We ran PBE+D3 on Sr<sub>3</sub>In (Fm-3m, No. 225) and found that its average volume per atom is 39.6 Å3/atom.